At the DFT (r2SCAN) level, PaTi2O6 (protactinium titanium oxide) (P-31m) shows a Pa 6d electron count per atom (filled states) of 1.5, a VBM-referenced center of mass of the occupied Pa 6d partial DOS of -6.29 eV, a Pa 5f electron count per atom (filled states) of 1.5, a VBM-referenced center of mass of the occupied Pa 5f partial DOS of -4.79 eV, a Ti 3d electron count per atom (filled states) of 2.0 and a VBM-referenced center of mass of the occupied Ti 3d partial DOS of -5.14 eV. At the r²SCAN+rVV10 level, K3SrMg2Cl9 (potassium strontium magnesium chloride) (P-3m1) shows a ⟨q_Bader⟩(K) of 0.90 e, a ⟨q_Bader⟩(Sr) of 1.61 e, a ⟨q_Bader⟩(Mg) of 1.74 e and a ⟨q_Bader⟩(Cl) of -0.87 e.